Within PET-OMAD-S (machine-learned potential), Ti4MoV3C4 (#160) is found to have a lowest Γ-point phonon frequency excluding acoustic modes (imaginary reported as negative) of 184.8 cm⁻¹.
Within r2SCAN+rVV10, AgYPd2 (#123) is found to have a formation energy from the elements of -0.6 eV per atom.
Pt5Pd (#65) (+4.5% shear strain between [001] and [100]) was studied in EAM (force field) (remark: without LO-TO splitting), where its highest-frequency Γ mode without LO–TO splitting equals 188 cm⁻¹.
Within r2SCAN, RbMgTlF4 (I4mm) (+1.2% biaxial strain in the (001) plane) is found to have an energy difference ΔE with respect to the unstrained lattice of 1.444 meV per atom and a mean biaxial stress (tension positive) of 1.159 GPa.
GeF4 (I-43m) was studied in HSE06+BSE, where its binding energy E_b of the lowest-energy direct exciton equals 3.960 eV, its lowest bright exciton energy equals 5.190 eV and its real part of the complex refractive index at 589 nm with excitonic effects equals 1.404.
Mo2C (P-3m1) was studied in optB88-vdW, where its mean atomic volume equals 13 Å3/atom.
Within r2SCAN, Ba4PI4Br (#12) is found to have a m_h* (harmonic average over directions) of 1.154 m_e and a maximum phonon frequency at Γ (simulation cell) of 197.2 cm⁻¹.
Within HSE06, CaHg2 (#12) (remark: doubtful) is found to have a density of electronic states g(E) within roughly 0.4 eV on either side of the Fermi level of 0.397 states/eV per atom.
In4NP2As (#25) was studied in r2SCAN+rVV10+SOC, where its theoretical E_gap equals 0.0 eV.
Within PBEsol, α-Ti (+3% shear strain between [11-20] and [1-100]) (remark: doubtful: differences from other cells or methods may come from unequal k-meshes, smearings or other settings; without LO-TO splitting) is found to have a highest-frequency Γ mode without LO–TO splitting of 191 cm⁻¹.
MgBe3Se4 (#215) was studied in HSE06, where its m_h* (harmonic average over directions) equals 0.433 m_e.
TaNbAu (P4/nmm) was studied in PBEsol+DMFT, where its largest persistent d-electron local moment in the paramagnet equals 0.083 μ_B, its maximum short-time (τ = 0) d-shell moment equals 1.719 μ_B and its effective mass enhancement equals 1.035.
Within HSE06, TiPd5P (P4/mmm) (remark: without LO-TO splitting) is found to have a highest-frequency Γ mode without LO–TO splitting of 329 cm⁻¹.
Al5C3N (#186) (+0.5% uniaxial strain along [11-20]) was studied in HISS, where its theoretical minimum direct energy gap equals 2.911 eV.
ZnIn2SnN4 (#82) was studied in r2SCAN, where its formation energy from the elements equals -0.1 eV per atom.
LaAu2Cu2 (I4/mmm) was studied in PBEsol, where its mean atomic volume equals 19 Å3/atom.
Within PBEsol, Sn2Be2SSe3 (#156) is found to have a lowest Γ-point phonon frequency excluding acoustic modes (imaginary reported as negative) of -27.76 cm⁻¹.
BaHOCl (#186) was studied in PBEsol+D3(BJ), where its theoretical E_gap equals 4.5 eV.
Ba3SrZn2P2Sb2 (#6) was studied in r2SCAN, where its mass density equals 4.673 g/cc, its mean nearest-neighbour distance equals 2.681 Å, its unit-cell parameter a equals 7.784 Å, its lattice parameter b equals 4.553 Å, its c lattice constant equals 9.805 Å and its angle between the a and c axes of the conventional cell equals 106.9 degrees.
NbW3Ru2C3 (#156) was studied in HSE06, where its theoretical E_gap equals 0.0 eV.
Within revTPSS, HfZrCo2Zn (#44) (+0.75% uniaxial strain along [010]) is found to have a density of electronic states g(E) within roughly 0.2 eV on either side of the Fermi level of 0.897 states/eV per atom.
SiBiTe3 (#162) was studied in HSE06+D3, where its unit-cell parameter a equals 7.276 Å, its c lattice constant equals 7.401 Å, its mass density equals 6.068 g/cc and its mean nearest-neighbour distance equals 2.599 Å.
Cu3PSSe3 (Cm) was studied in PET-OMat-S (machine-learned potential), where its isotropic shear modulus μ (Hill approximation) equals 30.76 GPa, its E_VRH equals 80.40 GPa, its polycrystalline Poisson's ratio ν (Hill average) equals 0.307, its polycrystalline longitudinal sound velocity equals 4.665 km s⁻¹, its transverse elastic wave velocity in the polycrystal equals 2.463 km s⁻¹ and its Debye temperature from elastic constants equals 301.6 K.
Within TASK, Cd3ZnTe3S (#25) (+2% uniaxial strain along [001]) is found to have a theoretical minimum direct energy gap of 1.617 eV.